First-principles data

CuIn₀.₆₂₅Ga₀.₃₇₅Se₂ in No. 122, substitutionally disordered alloy by HSE06 hybrid DFT -> theoretical band gap 0.96 eV
Ca₂Ga₀.₅Al₁.₅O₅ in No. 46, substitutionally disordered alloy by HSE06 hybrid DFT -> theoretical band gap 4.97 eV
LaV0.75Ti0.25O3 in Pnma, random alloy by HSE06 hybrid DFT -> theoretical band gap 1.26 eV
santite (KB₅O₆(OH)₄·2H₂O) by r2SCAN+rVV10 -> theoretical band gap 6.26 eV
Bi2NiF8 in C2/m by r2SCAN+U+rVV10 -> theoretical band gap 4.31 eV
BaMo₄O₈(PO₄)₂ in No. 121 by r2SCAN meta-GGA -> theoretical band gap 2.32 eV
Ca₀.₁₂₅Sr₀.₈₇₅SiO₃ in No. 2, substitutionally disordered alloy by HSE06 hybrid DFT -> theoretical band gap 6.21 eV
Ba0.65Sr0.35MoO4 in I41/a, random alloy by HSE06 hybrid DFT -> theoretical band gap 5.45 eV
MgSi₀.₂₅Ge₀.₇₅N₂ in No. 33, substitutionally disordered alloy by HSE06 hybrid DFT -> theoretical band gap 4.54 eV
La3Ir0.625Ta0.375O7 in Cmcm, random alloy by HSE06 hybrid DFT -> theoretical band gap 1.68 eV
antiperovskite tetracobalt nitride by r2SCAN meta-GGA -> theoretical band gap 0.00 eV
In0.938Mo0.062P in F-43m, random alloy by HSE06 hybrid DFT -> theoretical band gap 0.68 eV
Y4C5 in Pbam by r2SCAN meta-GGA -> theoretical band gap 0.00 eV
BeCdSn₂As₄ in No. 121 by r2SCAN+rVV10 -> theoretical band gap 0.33 eV
Cu₀.₆₅Ag₀.₃₅GaTe₂ in No. 122, substitutionally disordered alloy by HSE06 hybrid DFT -> theoretical band gap 1.29 eV
AgMnTe₄ in No. 12 by r2SCAN+rVV10 -> theoretical band gap 0.00 eV
Ba₀.₂₅Ca₀.₇₅MoO₄ in No. 88, substitutionally disordered alloy by HSE06 hybrid DFT -> theoretical band gap 5.04 eV
Ba₄PN in No. 10 by r2SCAN+rVV10 -> theoretical band gap 0.00 eV
10H-zinc monosulfide by r2SCAN meta-GGA -> theoretical band gap 2.72 eV [measured: ZnS (zincblende, F-43m): band gap = 3.7 eV (300 K)]
HgZnTe (Hg fraction 0.629) in No. 216, substitutionally disordered alloy by HSE06 hybrid DFT -> theoretical band gap 0.72 eV
Ta₂V₀.₂₅Mg₀.₇₅O₆ in No. 136, substitutionally disordered alloy by HSE06 hybrid DFT -> theoretical band gap 1.62 eV
MnGeS₄ in No. 12 by r2SCAN+rVV10 -> theoretical band gap 0.38 eV
Zn₀.₅Mg₀.₅V₂O₄ in No. 88, substitutionally disordered alloy by HSE06 hybrid DFT -> theoretical band gap 2.79 eV
Mg2Ge0.114Si0.886 in Fm-3m, random alloy by HSE06 hybrid DFT -> theoretical band gap 0.55 eV